DFT results

BaVOF4 [Fdd2] by HSE06 → calculated bandgap energy 4.2 eV